First-principles data

zinc-blende InP in F-43m, In on P's site, in its lowest form at each charge by DFT-HSE06 -> elastic dipole P at charge +1, Fermi level at the valence band maximum, with Pij = P δij (positive for expansion of the host) 9.1 eV